Computed values

Q: What does DFT-PBEsol give for a Ba-on-Sr substitution in B2 SrCd (1 out of 16)?
A: The average DOS within approximately ±0.4 eV of the Fermi level is 0.714 states/eV per atom.

Task: estimate the DFT-PBE result for 3R-NbS2 (R3m) (remark: doubtful).
Answer: average DOS within approximately ±0.4 eV of the Fermi level 0.683 states/eV per atom

Task: estimate the AM05 result for Ta3B4 (Immm, No. 71).
Answer: average DOS within approximately ±0.4 eV of the Fermi level 0.265 states/eV per atom

Q: What does DFT (r2SCAN) give for Pt2GeSi (Pmc21)?
A: The average DOS within approximately ±0.4 eV of the Fermi level is 0.228 states/eV per atom.